Task: estimate the r²SCAN result for vacant O site in amorphous Ga–Zn oxide (Ga:Zn = 1:1) (N = 162 atoms, sample 4) (remark: a learned potential made the glass; not checked against measurements).
Answer: average site energy over all O sites, referenced to the lowest-energy configuration found, q = +2, local relaxation only 2.06 eV and standard deviation of the site-resolved energy over all O sites for q = +2, each only locally relaxed 0.83 eV

Q: What does LAK on r2SCAN geometries give for an In atom (neighbours O at 2.06, 2.08, 2.17, 2.20 and 2.22 Å; nearest metal Zn at 2.91 Å; 3.12 Å from the defect) at interstitial H (charge 0; as H on metal; nearest metals Zn at 1.8 Å, Zn at 1.8 Å, In at 3.0 Å, In at 3.1 Å and Zn at 3.2 Å) in amorphous In-Zn mixed oxide with a molar In-to-Zn ratio of 1:2 (remark: a learned potential made the glass; the structure isn't a minimum in HSE06; this form is never the stable one in HSE06)?
A: The l = 0 component of the spin population in the atom's PAW augmentation sphere is -0.001 electrons, the p-orbital spin population in the atom's PAW sphere is -0.001 electrons and the l = 2 spin population in the atom's PAW augmentation sphere is 0.000 electrons.

Q: What does HSE06-D3//r2SCAN+rVV10 give for Pt(MeCp)Me3 adsorbed on fluorinated β-Ga2O3(010), with 2.9 terminal F and 8.7 bridging F per nm² (coverage 0.73 per nm², intact) (remark: not checked against measurements; the surface is metastable, as it has a lower form; a bond of the surface opens)?
A: The binding energy to the surface (negative if bound) is -1.40 eV.

Q: What does r²SCAN give for the C-H pair (C$_{O}$–H$_{i}$) in quartz (SiO$_{2}$) (P3$_{2}$21) (charge -1, atom: C with 1 H at 1.09 Å and 2 Si at 1.73 Å, part of the defect)?
A: The QTAIM atomic charge of C in the ground state is -2.05 e.

Q: What does ωB97M-V/SMD//B3LYP-D4 with no outer waters give for the aqueous conversion of [YF3(H2O)4] (capped octahedral, singlet) to [YF3(H2O)3] (octahedral, singlet) (balanced by liquid water) (remark: not checked against measurements)?
A: The Gibbs energy change under standard-state conditions at 25 °C is -2.0 kJ/mol.

Q: What does r²SCAN give for (N$_{2}$)_i in amorphous In–Ga–Zn–O (In:Ga:Zn = 1:1:4) (adjacent to a void, where the charge 0 state is an N$_{2}$ molecule with one N bound to Zn (2.44 Å) and one bound to no metal, Fermi energy at the conduction band edge, relative to gaseous N$_{2}$) (remark: a learned potential made the glass; not checked against measurements; without dispersion; one site in one model)?
A: The formation energy in charge state 0 is 1.32 eV.

Q: What does PBEsol ΔSCF on r2SCAN+rVV10 geometries give for a Sb atom (bonded to 3 C) of gaseous triethylantimony (SbEt3) (isolated molecule) (remark: its lab check passed, but lacked some of these elements; its calibration, in a metal, may not carry over)?
A: The Sb 3d5/2 XPS binding energy on the vacuum scale with single-line experimental calibration is 533.99 eV.

Q: What does a mean-field microkinetic model on optB88-vdW//rev-vdW-DF2 (worse than guessing on published processes) give for Mo$_{3}$Si-on-Mo$_{3}$Si(110) thermal ALD (Si-terminated starting surface, MoCl$_{4}$ pulse, then SiCl$_{4}$ pulse, then H$_{2}$ pulse) (doses: 10 Pa for 2 s then 100 Pa for 10 s then 100 Pa for 10 s, with 5 s purges) (remark: this model missed its lab check; self-limited growth, off the film's composition)?
A: The net per-cycle Mo growth at 300 °C is 1.9 atoms/nm², the net per-cycle Si growth at 300 °C is 0.059 atoms/nm², the net per-cycle Mo growth at 400 °C is 1.4 atoms/nm² and the net per-cycle Si growth at 400 °C is 0.020 atoms/nm².

Q: What does harmonic transition-state theory on rev-vdW-DF2 give for cyclo[CH(SiH$_{2}$)CHCHCHCH]* → cyclo[CH(SiH)CHCHCHCH]* + H* on Si-terminated IrSi(011) (b < a < c) (remark: this method missed its lab check on barriers)?
A: The log10 of the rate constant of the forward reaction in s⁻¹ at 200 °C is 11.3, the log10 of the rate constant of the forward reaction in s⁻¹ at 300 °C is 11.7, the log10 of the rate constant of the forward reaction in s⁻¹ at 400 °C is 12.0 and the common logarithm of the rate constant of the back reaction in s⁻¹ per site, at 300 °C and unit coverages is 10.9.

Q: What does CCSD(T)//ωB97X-D3(BJ) give for the gas-phase dissociation Ti(SH)4 → Ti(SH)3 + SH (remark: not checked against measurements; some of this molecule's thresholds have a large triples correction)?
A: The 0 K bond dissociation energy is 3.24 eV.

Q: What does binary-encounter-Bethe (BEB) theory on Hartree-Fock orbitals with an ωB97M-V threshold give for gaseous PhEt (name: ethylbenzene) (remark: not checked against measurements)?
A: The ionization rate constant K$_{iz}$ for Maxwellian electrons at T$_{e}$ = 2 eV is 5.9e-16 m³/s, the ionization rate constant K$_{iz}$ for Maxwellian electrons at T$_{e}$ = 3 eV is 4.1e-15 m³/s, the ionization rate constant K$_{iz}$ for Maxwellian electrons at T$_{e}$ = 5 eV is 2.4e-14 m³/s and the ionization rate constant K$_{iz}$ for Maxwellian electrons at T$_{e}$ = 10 eV is 1.2e-13 m³/s.

Q: What does r²SCAN give for wurtzite GaN alloyed with Sc at 50% of cation sites, where Sc-containing and Sc-free basal cation planes alternate (mechanically free, Ga$_{24}$Sc$_{24}$N$_{48}$ cell, homogeneous polarity inversion along the layered hexagonal pathway)?
A: The P$_{s}$ = ΔP/2 along the c axis is 108.0 μC/cm2.

Task: estimate the PBE0-D3(BJ)//ωB97X-D3(BJ) result for the gas-phase dissociative ionization e⁻ + Al(acac) → Al⁺ + acac + 2 e⁻ (acac: acetylacetonato) (remark: not checked against measurements).
Answer: 0 K thermochemical limit for the reaction 11.13 eV

Task: estimate the HSE06 (partly with r2SCAN force constants) + T-matrix and Boltzmann transport result for vanadium at the Sn position in rutile SnO$_{2}$ (P4$_{2}$/mnm) (q = +1, defect density 1×10²⁰ cm⁻³, without phonon-carrier scattering) (remark: the same calculation in r2SCAN missed its lab check on dopants that give free carriers; the defect's scattering is probably a little low; the change in the bonds probably reaches beyond the atoms calculated; rough, as an atom is too loosely held to be harmonic).
Answer: κ$_{lat}$ perpendicular to c at 300 K 32.0 W/m·K and κ$_{ph}$(300 K) along c 45.8 W/m·K

Q: What does rev-vdW-DF2 give for a (213)-oriented Al$_{3}$Ti surface (I4/mmm) (outer planes as cut: Al/Al/Al/Ti at depths of 0.0/0.4/0.7/1.1 Å, axes: 3.8 × 3.8 × 8.6 Å) (remark: not checked against measurements)?
A: The surface formation energy (at mid-range chemical potentials) is 1.76 J m-2, the surface formation energy (Al-poor limit) is 1.85 J m-2 and the surface formation energy (Al-rich limit) is 1.68 J m-2.

Task: estimate the DD-RSH-CAM result for P at the Dy position (P$_{Dy}$) in cubic Dy$_{2}$O$_{3}$ (8a site, CN = 6 (O), d$_{avg}$ = 2.28 Å) (remark: a further charge may be stable).
Answer: maximum stable charge state 2 e and lower end of the stable charge-state range 0.00 e

Q: What does rev-vdW-DF2//r2SCAN+rVV10 give for the reaction AlMe2(OiPr) → AlC4H10O* + CH3* (AlMe2(OiPr) = isopropoxodimethylaluminium) at a full inhibitor layer of (dimethylamino)trimethylsilane (bound by SiMe3(NMe2) → SiC5H14N* + ½ H2; 2.0 per nm²), less one molecule per cell, on bare W(110) slab (1.48 nm² periodic slab model) (remark: not checked against measurements; from a constrained structure, not a true saddle)?
A: The E$_{TS}$ relative to the separated reactants is -2.45 eV and the ΔE$_{TS}$ = E$_{TS}$(with inhibitor) − E$_{TS}$(without inhibitor), best site on each surface is 0.10 eV.

Task: estimate the RPBE result for a 3-atom Mg cluster on bare distorted cubic TaN(100) (most stable structure located, not reacted with the substrate) (remark: the same calculation in r2SCAN+rVV10 missed its lab check; a soft, vacancy-free slab, unlike the real crystal).
Answer: −E$_{form}$ per atom of the adsorbed cluster, relative to isolated adatoms (positive = stable) 0.37 eV, energy cost of splitting off one atom as an isolated adatom 0.60 eV, E$_{f}$/atom, referenced to the bulk metal 0.28 eV and mean adsorption energy per atom relative to free atoms (positive = exothermic) 1.05 eV

Task: estimate the r2SCAN+rVV10 result for the etch step (*Si)3Si(OH) + HF(g) → (*Si)2SiF(OH) + *SiH (HF breaking the Si-Si back bond) on Si(111), with one H on each top Si atom (1.15 nm² cell).
Answer: r(Si–F) (newly formed bond, product) 1.62 Å and r(Si–H) (newly formed bond, product) 1.49 Å

Q: What does rev-vdW-DF2//r2SCAN+rVV10 give for the reaction Al* + 3 F* + 2 HI(g) → Al vacancy + AlFI2(g) + 2 HF(g) at a top Al atom (originally bonded to 3 O and 3 F) on fluorinated alpha-Al$_{2}$O$_{3}$(0001), 15.3 F/nm² (in-plane supercell area: 1.37 nm2) (remark: r2SCAN+rVV10 missed its lab check on which materials etch)?
A: The ΔE$_{overall}$ per atom removed is 4.69 eV.

Task: estimate the HSE06 on r2SCAN geometries result for an O atom (bonded to 2 In and 1 Zn; 3.93 Å from the defect) at an O vacancy holding one H (charge +1; as H on metal; the missing O was bonded to 1 In, 1 Ga and 1 Zn; nearest metals Zn at 1.9 Å, In at 2.1 Å, Ga at 2.7 Å, Zn at 3.4 Å and Zn at 3.4 Å) in amorphous InGaZnO4 of low density (5.53 g/cm³) (remark: such values missed their lab check; a learned potential made the glass; includes a lasting rearrangement of the glass; the sign means little, as η is near 1).
Answer: C_Q(¹⁷O) -4.19 MHz

Q: What does PBEsol + Boltzmann transport give for clean and atomically smooth fcc Cu(210) surface ((1×1) surface cell) (remark: the same calculation in r2SCAN missed its lab check)?
A: The complement of the specularity parameter, 1 - p (0 for specular scattering) is 0.502, the excess resistivity × film thickness per surface, thick-film limit, mean over current directions is 6.38 μΩ cm nm, the (ρ$_{film}$ − ρ$_{0}$)·t/2 for a thick film with two identical surfaces, j ∥ [001] is 7.55 μΩ cm nm, the (ρ$_{film}$ − ρ$_{0}$)·t/2 for a thick film with two identical surfaces, j ∥ [1$\bar{2}$0] is 5.22 μΩ cm nm, the pre-relaxation diffuseness 1 - p of electron scattering (0 if perfectly specular) is 0.515 and the thickness-normalised excess resistivity Δρ·d for one surface of a thick film, 100% diffuse scattering is 12.70 μΩ cm nm.

Q: What does HSE06+rVV10 on r2SCAN+rVV10 geometries give for single titanium adatom on suspended monolayer MoSe$_{2}$ (1H polytype) without defects (initial adsorption site, periodic layer of 81 atoms per supercell)?
A: The HOMO energy relative to the vacuum level on the atom's side is -4.04 eV and the LUMO level, with the atom-side vacuum level as zero is -3.47 eV.

Q: What does optB88-vdW//rev-vdW-DF2 give for the reaction Mo(CH2CHCH2)Cp(CO)2* → Mo(cyclo[CCHCHCHCH])(CH2CHCH2)(CO)2* + H* on Mo(110) (remark: the same calculation in rev-vdW-DF2 missed its lab check; it probably has a faster way to split)?
A: The energy barrier for the surface reaction from the adsorbed initial state is 1.05 eV and the TS energy vs. gas-phase reactant is -3.81 eV.

Q: What does scalar-relativistic r2SCAN give for a neutral Be atom interacting with a neutral K atom in vacuum (lowest state identified, spin-unrestricted SCF)?
A: The ⟨S²⟩(R = 1.3 Å) is 3.75, the ⟨S²⟩(R = 1.4 Å) is 3.75, the ⟨S²⟩(R = 1.5 Å) is 3.75, the ⟨S²⟩(R = 1.6 Å) is 3.75, the ⟨S²⟩(R = 1.8 Å) is 0.78 and the ⟨S²⟩(R = 2 Å) is 0.78.

Task: estimate the HISS result for a regular Si-O bond near the interface of amorphous La2O3 on amorphous SiO2 (2.7 Å into the amorphous SiO2 from interface 1, total charge 0, reaction: Si-O + H2 → Si-H + H-O) (remark: one path at one site in one model; may include a change elsewhere in the stack; not checked against measurements).
Answer: energy of the initial state with respect to the neutral site plus free H$_{2}$ 0.51 eV, E$_{TS}$ relative to neutral site + H$_{2}$(g) 2.50 eV and E$_{FS}$ − E(site⁰) − E(H$_{2}$, gas) 0.51 eV

Q: What does PBEsol give for the Σ3 [1$\bar{1}$0] (22$\bar{1}$)/(001) ATGB in rocksalt TiN (remark: not checked against measurements)?
A: The grain boundary energy is 2.471 J m-2.

Task: estimate the HSE06 + Boltzmann transport with a constant mean free path result for Ca$_{3}$Ir$_{4}$Ge$_{4}$ (I$\bar{4}$3m) (r2SCAN lattice parameters and atomic positions) (remark: not checked against measurements).
Answer: transverse orbital magnetoresistance ratio averaged over three axes for field times mean free path of 100 T nm 2.0 %, transverse orbital magnetoresistance ratio averaged over three axes for field times mean free path of 1000 T nm 59 %, longitudinal orbital magnetoresistance Δρ/ρ at Bℓ = 100 T nm, averaged over three axes 1.3 % and longitudinal orbital magnetoresistance Δρ/ρ at Bℓ = 1000 T nm, averaged over three axes 25 %

Q: What does r2SCAN-D4/SMD//B3LYP-D4 give for the aqueous cleavage of the Si-O bond of Si(OSi(OH)3)F2-OSi(OH)3 (a cluster model of SiO2) by OH⁻ (3 further explicit waters, etchant at 1 mol/L, associative path) (remark: this method missed its lab check)?
A: The ΔG(separated reactants → reactant complex) at 25 °C is -55.2 kJ/mol, the ΔG at 25 °C from the separated reactants to the first transition state (Si–O bond formation with hydrogen transfer) is -33.0 kJ/mol, the Gibbs free energy of the intermediate (adduct) relative to the separated reactants at 25 °C is -67.0 kJ/mol, the free energy of the second transition state (Si–O bond breaking) relative to the isolated reactants at 25 °C is -19.9 kJ/mol and the ΔG$_{PC}$ relative to isolated reactants (T = 25 °C) is -49.6 kJ/mol.

Q: What does PBEsol on r2SCAN geometries give for a single interstitial Y atom in a-Si$_{3}$N$_{4}$ (+1 charge state, average over supercells) (remark: not checked against measurements; a learned potential made the glass; the guest binds to a flaw of the glass in some cells; a lower path may be missing)?
A: The ΔE‡ for 10 Å migration from the lowest-energy site is 5.52 eV.

Q: What does HSE06 give for the tetragonal (P42/nmc) phase of HfO$_{2}$ doped with Yb on 18.8% of cation sites, with 4.69% of the O sites vacant for charge compensation (fully relaxed, single Hf$_{26}$Yb$_{6}$O$_{61}$ SQS) (remark: not checked against measurements; the tetragonal cell is distorted, and is tetragonal only on average; nearer to cubic than to tetragonal)?
A: The shortest pseudocubic lattice parameter is 5.117 Å, the intermediate pseudo-cubic cell parameter is 5.117 Å and the longest pseudocubic lattice parameter is 5.121 Å.

Q: What does r2SCAN ΔSCF on r2SCAN+rVV10 geometries give for an F atom (bonded to Hf of the surface; accepting an H bond from O) of reacted HF (split into F (on Hf) and H (on O)) on amorphous HfO2 with 6.7 OH per nm² (coverage 0.84 per nm²) (remark: not checked against measurements; one small patch, and a learned potential made the glass; other products may be lower)?
A: The F 1s binding energy shift relative to F bonded to H in gas-phase HF is -5.55 eV, the F 1s XPS shift due to initial-state effects, relative to H-bound F in HF vapor is -1.92 eV and the final-state term of ΔBE(F 1s) vs. gas-phase HF (reference F bonded to H) is -3.63 eV.